According to MACE-MPA-0 (machine-learned potential), CoPtF6 (space group P-31c) has a lowest optical phonon at the zone centre (negative if imaginary) of 68.48 cm⁻¹.
According to vdW-DF-C09, Pt$_{5}$CuP (space group No. 123) (-1.5% biaxial strain in the (001) plane) has a volume of 14.6 Å³/atom.
According to HSE, Hg2Cd6S7Se (space group P3m1) (+2% biaxial strain in the (11-20) plane) has a strain normal to the (11-20) plane of -2.065 %.
At the GGA-PBEsol level, K$_{2}$N$_{2}$F (space group No. 12) shows a reflectance at 589 nm of 0.445 %, a refractive index at 589 nm of 1.036, an extinction coefficient at 589 nm of 0.131, a refractive index at 193 nm of 1.623 and an extinction coefficient at 193 nm of 0.119.
According to r2SCAN+rVV10, C$_{4}$H$_{16}$B$_{5}$NO$_{11}$ (space group No. 1) (+0.75% biaxial strain in the (001) plane) has a theoretical band gap of 6.00 eV.
At the OFR2 level, SnGeSi$_{4}$C$_{4}$ (space group No. 8) (at 3 GPa) shows a theoretical band gap of 0.00 eV.
According to PBE+U, LaMnWO$_{6}$ (space group No. 9) has a net moment of 0.44 μB/atom.
At the r2SCAN-L level, Ta$_{2}$C$_{3}$ (space group No. 63) shows a density of states within about 0.2 eV of the Fermi level of 0.308 states/eV per atom.
According to HSE, hcp copper (+3% biaxial strain in the (0001) plane) has a theoretical band gap of 0.00 eV. Experiment gives unstrained Cu (phase not stated) a band gap of 0 eV (a metal, no gap).
At the HSE06+SOC level, Rb$_{2}$ZrBr$_{6}$ (space group No. 225) shows a theoretical band gap of 3.72 eV.
According to r²SCAN, Ni$_{3}$AuC (space group No. 221) has an energy of formation of 0.08 eV/atom.
According to r²SCAN, Hf$_{2}$Pd$_{3}$Si$_{4}$ (space group No. 164) has a reflectance at 589 nm of 49.62 %, a refractive index at 589 nm of 3.756, an extinction coefficient at 589 nm of 2.684, a refractive index at 193 nm of 1.946 and an extinction coefficient at 193 nm of 1.979.
At the BLYP level, Mo$_{8}$Ni (space group No. 139) (on the lattice of V8Ni) shows a density of states within about 0.2 eV of the Fermi level of 0.964 states/eV per atom.
At the HSE level, Sc$_{2}$Ag$_{2}$Cu$_{2}$CdIn (space group No. 115) shows a bulk modulus of 91 GPa.
At the GFN1-xTB (tight binding) level, NbPtS$_{2}$Se$_{2}$ (space group No. 6) (at 2 GPa) (remark: doubtful: it relaxed to a cell whose proportions differ from the given one's by over 8%) shows a volume of 16.4 Å³/atom.
According to mBJ, La$_{2}$YIn$_{3}$S$_{6}$ (space group No. 12) has a theoretical smallest direct gap of 1.746 eV.